DFT results

- PrScO3 crystallized in a perovskite lattice, stress-free, space group Pnma, pseudocubic axes a ≤ b ≤ c, single domain at 0 K and fixed strain: r2SCAN+rVV10 with its own Born charges and ε∞ static k-value in the a direction 23.2, zero-frequency dielectric constant for E ∥ b 23.4, static dielectric constant along c 23.4
- rock-salt CaO, stress-free, space group Fm-3m, pseudocubic axes a ≤ b ≤ c, single domain at 0 K and fixed strain: LDA (remark: this method missed its lab check) static k-value in the a direction 14.9, zero-frequency dielectric constant for E ∥ b 14.9, static dielectric constant along c 14.9
- rs-BaO, stress-free, space group Fm-3m, pseudocubic axes a ≤ b ≤ c, single domain at 0 K and fixed strain: PBEsol (remark: this method missed its lab check; the soft mode is very sensitive to the pseudopotentials) static k-value in the a direction 109, zero-frequency dielectric constant for E ∥ b 109, static dielectric constant along c 109
- Ruddlesden-Popper Ca4Hf3O10, stress-free, space group P21/c, the ideal Ruddlesden-Popper cell's axes a ≤ b, single domain at 0 K and fixed strain: r2SCAN+rVV10 with PBEsol's Born charges and ε∞ (remark: the Ruddlesden-Popper cell can't hold tilts that may lower it) static k-value in the a direction 21.7, zero-frequency dielectric constant for E ∥ b 21.7, static dielectric constant along c 19.9
- RP-phase Ca3Hf2O7, stress-free, space group Cmc21, the ideal Ruddlesden-Popper cell's axes a ≤ b, single domain at 0 K and fixed strain: r2SCAN+rVV10 with PBEsol's Born charges and ε∞ (remark: not checked against measurements) static k-value in the a direction 21.0, zero-frequency dielectric constant for E ∥ b 21.0, static dielectric constant along c 18.0
- perovskite PrAlO3, stress-free, space group R-3c, pseudocubic axes a ≤ b ≤ c, single domain at 0 K and fixed strain: PBEsol static k-value in the a direction 24.2, zero-frequency dielectric constant for E ∥ b 24.3, static dielectric constant along c 24.3
- LaAlO3 crystallized in a perovskite lattice, stress-free, space group Imma, pseudocubic axes a ≤ b ≤ c, single domain at 0 K and fixed strain: r2SCAN+rVV10 with its own Born charges and ε∞ (remark: its symmetry isn't settled) static k-value in the a direction 25.4, zero-frequency dielectric constant for E ∥ b 25.7, static dielectric constant along c 25.8
- rutile TiO2, stress-free, space group P42/mnm, the ideal rutile cell's axes a ≤ b, single domain at 0 K and fixed strain: LDA (remark: the same calculation in r2SCAN+rVV10 missed its lab check; functionals disagree over twofold along one direction; undoped rutile TiO2 comes out much too soft) static k-value in the a direction 197, zero-frequency dielectric constant for E ∥ b 197, static dielectric constant along c 334
- rutile TiO2, (110) film strained 25% of the way to the lattice of RhO2, space group Ima2, the ideal rutile cell's axes a ≤ b, single domain at 0 K and fixed strain: r2SCAN+rVV10 with its own Born charges and ε∞ (remark: this method missed its lab check; its symmetry isn't settled; undoped rutile TiO2 comes out much too soft) static k-value in the a direction 315, zero-frequency dielectric constant for E ∥ b 315, static dielectric constant along c 800
- RP-phase Ca3Sn2O7, stress-free, space group Cmc21, the ideal Ruddlesden-Popper cell's axes a ≤ b, single domain at 0 K and fixed strain: LDA (remark: not checked against measurements) static k-value in the a direction 13.8, zero-frequency dielectric constant for E ∥ b 13.8, static dielectric constant along c 14.5
- rutile TiO2 with 1 Hf for Ti in 8 formula units, (110) film clamped to the lattice of IrO2, space group Imm2, the ideal rutile cell's axes a ≤ b, single domain at 0 K and fixed strain: r2SCAN+rVV10 with its own Born charges and ε∞ (remark: this method missed its lab check; functionals give different space groups; for one orientation of the dopants; the cell is polar, so this may be a frozen ferroelectric's response; undoped rutile TiO2 comes out much too soft) static k-value in the a direction 347, zero-frequency dielectric constant for E ∥ b 347, static dielectric constant along c 117
- RP-phase Ca2ZrO4, stress-free, space group Pbca, the ideal Ruddlesden-Popper cell's axes a ≤ b, single domain at 0 K and fixed strain: r2SCAN+rVV10 with PBEsol's Born charges and ε∞ static k-value in the a direction 22.7, zero-frequency dielectric constant for E ∥ b 22.7, static dielectric constant along c 14.9
- RP-phase Ba2HfO4, stress-free, space group I4/mmm, the ideal Ruddlesden-Popper cell's axes a ≤ b, single domain at 0 K and fixed strain: PBEsol static k-value in the a direction 42.5, zero-frequency dielectric constant for E ∥ b 42.5, static dielectric constant along c 19.7
- SmScO3 crystallized in a perovskite lattice, stress-free, space group Pnma, pseudocubic axes a ≤ b ≤ c, single domain at 0 K and fixed strain: LDA static k-value in the a direction 24.3, zero-frequency dielectric constant for E ∥ b 23.3, static dielectric constant along c 23.3
- YScO3 crystallized in a perovskite lattice, stress-free, space group Pnma, pseudocubic axes a ≤ b ≤ c, single domain at 0 K and fixed strain: r2SCAN+rVV10 with its own Born charges and ε∞ static k-value in the a direction 21.8, zero-frequency dielectric constant for E ∥ b 21.8, static dielectric constant along c 32.0
- anatase TiO2:Nd,Ta (1 Nd and 1 Ta at Ti sites, 8-formula-unit cell), lowest arrangement found, stress-free, space group P1, the ideal anatase cell's axes a ≤ b, single domain at 0 K and fixed strain: r2SCAN+rVV10 with its own Born charges and ε∞ (remark: this method missed its lab check; the cell is polar, so this may be a frozen ferroelectric's response) static k-value in the a direction 43.8, zero-frequency dielectric constant for E ∥ b 61.4, static dielectric constant along c 24.0
- GdAlO3 crystallized in a perovskite lattice, stress-free, space group Pnma, pseudocubic axes a ≤ b ≤ c, single domain at 0 K and fixed strain: PBEsol static k-value in the a direction 16.8, zero-frequency dielectric constant for E ∥ b 17.8, static dielectric constant along c 17.8
- RP-phase Ca4Zr3O10, stress-free, space group P21/c, the ideal Ruddlesden-Popper cell's axes a ≤ b, single domain at 0 K and fixed strain: PBEsol (remark: the Ruddlesden-Popper cell can't hold tilts that may lower it) static k-value in the a direction 28.3, zero-frequency dielectric constant for E ∥ b 28.3, static dielectric constant along c 24.8
- Be-doped rutile TiO2 with 1 Be replacing Ti and 1 O vacancy per 8 formula units, lowest arrangement found, stress-free, space group P1, the ideal rutile cell's axes a ≤ b, single domain at 0 K and fixed strain: r2SCAN+rVV10 with its own Born charges and ε∞ (remark: this method missed its lab check; the cell is polar, so this may be a frozen ferroelectric's response; undoped rutile TiO2 comes out much too soft) static k-value in the a direction 43.3, zero-frequency dielectric constant for E ∥ b 46.0, static dielectric constant along c 50.4
- BiAlO3 crystallized in a perovskite lattice, stress-free, space group R3c, pseudocubic axes a ≤ b ≤ c, single domain at 0 K and fixed strain: LDA (remark: not checked against measurements; the cell is polar, so this may be a frozen ferroelectric's response) static k-value in the a direction 54.3, zero-frequency dielectric constant for E ∥ b 54.7, static dielectric constant along c 54.7
- Ruddlesden-Popper Sr4Ti3O10, stress-free, space group Cmce, the ideal Ruddlesden-Popper cell's axes a ≤ b, single domain at 0 K and fixed strain: LDA (remark: the same calculation in r2SCAN+rVV10 missed its lab check; functionals disagree over twofold along one direction; the soft mode is very sensitive to the pseudopotentials) static k-value in the a direction 205, zero-frequency dielectric constant for E ∥ b 205, static dielectric constant along c 35.5
- perovskite BaTiO3, stress-free, space group R3m, pseudocubic axes a ≤ b ≤ c, single domain at 0 K and fixed strain: LDA (remark: the same calculation in r2SCAN+rVV10 missed its lab check; the cell is polar, so this may be a frozen ferroelectric's response) static k-value in the a direction 88.7, zero-frequency dielectric constant for E ∥ b 88.7, static dielectric constant along c 91.2
- SrHfO3 crystallized in a perovskite lattice, stress-free, space group Pnma, pseudocubic axes a ≤ b ≤ c, single domain at 0 K and fixed strain: r2SCAN+rVV10 with PBEsol's Born charges and ε∞ static k-value in the a direction 28.1, zero-frequency dielectric constant for E ∥ b 27.2, static dielectric constant along c 27.2
- PbSnO3 crystallized in a perovskite lattice, stress-free, space group R3c, pseudocubic axes a ≤ b ≤ c, single domain at 0 K and fixed strain: PBEsol (remark: not checked against measurements; the cell is polar, so this may be a frozen ferroelectric's response) static k-value in the a direction 50.5, zero-frequency dielectric constant for E ∥ b 50.9, static dielectric constant along c 50.9
- BaZrO3 crystallized in a perovskite lattice, stress-free, space group I4/mcm, pseudocubic axes a ≤ b ≤ c, single domain at 0 K and fixed strain: LDA static k-value in the a direction 47.9, zero-frequency dielectric constant for E ∥ b 48.5, static dielectric constant along c 44.6
- SrCeO3 crystallized in a perovskite lattice, stress-free, space group Pnma, pseudocubic axes a ≤ b ≤ c, single domain at 0 K and fixed strain: r2SCAN+rVV10 with PBEsol's Born charges and ε∞ static k-value in the a direction 32.8, zero-frequency dielectric constant for E ∥ b 22.3, static dielectric constant along c 22.3
- rock-salt MgO, (111) film at 0% biaxial strain, space group Fm-3m, pseudocubic axes a ≤ b ≤ c, single domain at 0 K and fixed strain: r2SCAN+rVV10 with its own Born charges and ε∞ (remark: not checked against measurements; r2SCAN+rVV10 misses the rise in permittivity seen in real (Be,Mg)O films) static k-value in the a direction 9.20, zero-frequency dielectric constant for E ∥ b 9.20, static dielectric constant along c 9.20
- rutile TiO2, (111) film strained 25% of the way to the lattice of IrO2, space group C2/m, the ideal rutile cell's axes a ≤ b, single domain at 0 K and fixed strain: r2SCAN+rVV10 with its own Born charges and ε∞ (remark: this method missed its lab check; its symmetry isn't settled; undoped rutile TiO2 comes out much too soft) static k-value in the a direction 218, zero-frequency dielectric constant for E ∥ b 218, static dielectric constant along c 392